Simulation summary

Fm-3m NiSi2(111) on P63/mmc TaS2(0001); r2SCAN+rVV10; work of separation 0.847 J/m²; shortest distance across 2.37 Å; contact potential -1.41 eV
titanium(0001) on YZn(100), coincidence cell 3; r2SCAN+rVV10; work of separation 3.43 J/m²; shortest distance across 2.57 Å; contact potential 0.301 eV
scandium(III) selenide (001) on yttrium orthoaluminate (001); r2SCAN+rVV10; work of separation 1.45 J/m²; shortest distance across 2.10 Å; interface dipole 1.10 eV
P213 CoSi(100) on P6/mmm YGa2(10-11); r2SCAN+rVV10; work of separation 2.48 J/m²; shortest distance across 2.34 Å; contact potential 0.486 eV
praseodymium dihydride (111) on tetragonal lead titanate (100); r2SCAN+rVV10 (remark: this method failed a lab check: work of separation); work of separation 1.60 J/m²
magnesium selenide (100) on gallium arsenide (100), coincidence cell 2; r2SCAN+rVV10; work of separation 0.926 J/m²; shortest distance across 2.71 Å; interface dipole -0.799 eV
F-43m GaN(110) on P63/mmc LiO(10-12), fit 2; r2SCAN+rVV10; work of separation 2.10 J/m²; shortest distance across 1.92 Å; interface dipole 1.44 eV
silver(111)/N-terminated ditantalum nitride (−12−11) interface; r2SCAN+rVV10; work of separation 2.01 J/m²; work of adhesion (at most twice the metal's surface energy) 2.01 J/m²; contact angle 51.5 degrees; spacing 1.74 Å
arsenic telluride (001) on aluminum phosphide (100); r2SCAN+rVV10; work of separation 1.12 J/m²; shortest distance across 2.37 Å; interface dipole -0.184 eV
Pm-3m FeRh(110) on R3m GeTe(11-20); r2SCAN+rVV10 (remark: this method failed a lab check: work of separation); work of separation 2.01 J/m²
magnesium antimonide (10-11) on tin selenide (100) [Pnma]; r2SCAN+rVV10; work of separation 0.504 J/m²; shortest distance across 2.64 Å; interface dipole -0.0607 eV
lanthanum hexaboride (111) on Ti6O(0001); r2SCAN+rVV10; work of separation 4.00 J/m²; shortest distance across 2.39 Å; contact potential -0.776 eV
actinium(111) on tungsten disulfide (0001); r2SCAN+rVV10 (remark: this method failed a lab check: work of separation); work of separation 1.10 J/m²
AgMg(110) on ZrN(001) (rock salt structure); r2SCAN+rVV10; work of separation 1.59 J/m²; work of adhesion (at most twice the metal's surface energy) 1.59 J/m²; contact angle 62.9 degrees; spacing 2.69 Å
Fm-3m Ir(110) on Im-3m W(110); r2SCAN+rVV10; work of separation 6.19 J/m²; shortest distance across 2.53 Å; contact potential 0.0215 eV
Cs2HgO2(001) on indium arsenide (110), coincidence cell 2; r2SCAN+rVV10; work of separation 0.160 J/m²; shortest distance across 3.82 Å; interface dipole -1.04 eV